Computed values

Rb2PdF2Br2 [Pmm2, #25] by LAK (remark: doubtful: it includes the strain energy of another functional's geometry) → ΔEf -2.01 eV atom⁻¹